Computed values

α-Al2O3, Tc atom occupying an Al lattice site (TcAl), net spin 2 μB at charge +2 and 3 μB at charge +1 | DD-r2SCAN (remark: such values missed their lab check) | vertical luminescence energy for conduction-band electron capture, initial defect charge +2 7.21 eV | vertical optical ionization energy, electron to the conduction band, initial charge state +1 9.66 eV | vertical emission energy for radiative hole capture at charge state +1 0.49 eV | vertical optical ionization energy, hole to the valence band, initial charge state +2 2.94 eV